We ran GGA-PBEsol on LiCaBi in F-43m and found that its hole mass (harmonic mean over directions) is 1.096 m_e, its shear modulus (Hill average) is 13.52 GPa, its Young's modulus (Hill average) is 35.13 GPa, its elastic constant C11 is 50.47 GPa and its elastic constant C12 is 18.61 GPa.